{"formula": "Nb2SnPb3O9", "sg": "P4/mmm, no. 123", "xc": "PBEsol", "mass density [g cm⁻³]": 8.895, "⟨d_NN⟩ [angstrom]": 2.185, "lattice constant a [angstrom]": 4.045, "c-axis lattice parameter [angstrom]": 12.21, "⟨d⟩ from the Nb site to its 6 NNs [angstrom]": 2.023}
{"formula": "ordered In0.25Ga0.75N", "sg": "R3m, no. 160", "xc": "PBE", "mass density [g cm⁻³]": 6.154, "⟨d_NN⟩ [angstrom]": 1.982, "lattice constant a [angstrom]": 3.302, "c-axis lattice parameter [angstrom]": 32.57, "⟨d⟩ from the N site to its 4 NNs [angstrom]": 2.029}
{"formula": "CsCl-type PdMg", "sg": "Pm-3m", "measured": "a = 3.17 Å (B2)", "xc": "PBEsol", "mass density [g cm⁻³]": 6.974, "⟨d_NN⟩ [angstrom]": 2.724, "lattice constant a [angstrom]": 3.146, "⟨d⟩ from the Mg site to its 8 NNs [angstrom]": 2.724}
{"formula": "SnHfPb2S6", "sg": "Pmm2, no. 25", "xc": "PBE", "mass density [g cm⁻³]": 5.463, "⟨d_NN⟩ [angstrom]": 2.526, "lattice constant a [angstrom]": 4.837, "unit-cell parameter b [angstrom]": 9.347, "c-axis lattice parameter [angstrom]": 6.077, "⟨d⟩ from the Sn site to its 5 NNs [angstrom]": 2.533}